| formula | symmetry | case | method | result |
|---|---|---|---|---|
| BeCo | Pm-3m | (110) surface, 10.9 Å film | rSCAN | D(E) averaged from about 0.2 eV below to about 0.2 eV above EF 0.838 states/eV per atom; spin polarization P close to the Fermi level -34.93 %; largest local magnetic moment (spin contribution) 1.427 Bohr magnetons |
| Be12Pt | I4/mmm | - | r2SCAN | D(E) averaged from about 0.4 eV below to about 0.4 eV above EF 0.142 states/eV per atom |
| FeB-type TiSi | - | (001) face, 10.0 Å slab | PBE | mean distance to the closest neighbouring atom 2.468 Å; geometric slab thickness excluding atomic radii 9.194 Å; shortest interatomic distance 2.381 Å |
| open-framework Si (Si24) | Cmcm | (001) surface, 6.4 Å film, hydrogen-capped | PBE | distance between the slab's top and bottom atomic planes, not counting H 3.954 Å; d_min (non-H atoms only) 2.347 Å |
| BiSbTe3 | R3m, rhombohedral | two-dimensional (2D) nanosheet, 2-layer slab | PBE+D3 | computed energy band gap 0.52 eV |
| Ge5Si3 | P1 | - | PBEsol | a 3.952 Å; b-axis lattice constant 6.837 Å; c lattice constant 6.843 Å |
| CoPtSi4 | P4/mmm | (101) surface, 9.6 Å film | MACE-MPA-0 (machine-learned potential) | surface energy per unit area 1.20 J/m² |
| MgZnO2 | P4/mmm, tetragonal | - | PBE | isotropic shear modulus μ (Hill approximation) 88.17 GPa; Young's modulus (Voigt–Reuss–Hill average) 223.3 GPa; mixing energy relative to MgO and ZnO in the Fm-3m structure -5.248 meV atom⁻¹; ν (Hill average) 0.266; longitudinal wave speed cL in a polycrystal 7.371 km/s; vt (polycrystal) 4.160 km/s |